r²SCAN predicts that the Sc–Si complex (ScGa–SiGa) in GaN (charge +1, C1 symmetry, local vibrational mode: the 5th highest of 7, in a phonon gap) has an angle of the motion from the c axis (for the defect's Si) of 89 degrees.